DFT results

compound, space group, theory, density [g/cm³], signed distance to the hull of all other phases (positive above) [meV per atom], cohesive energy [eV atom⁻¹]
BaZr4(AsO4)6, R-3, DFT (r2SCAN), 3.90, -14, 5.48